Calculated properties

rev-vdW-DF2 predicts that the band of the antisymmetric C-H stretch of CH3 bonded to N (the lower in wavenumber of 2 such; 7 modes per cell) at the reacting site after the step O-H* + Mo(NMe2)4 → O-Mo(NMe2)3* + HNMe2 on hydroxylated (101) face of α-cristobalite SiO2 with 4.9 OH nm⁻² present as single silanols (1.6 nm² surface cell) (remark: the product may have lower forms) has a mean length of the bonds involved in the stretch of 1.108 Å.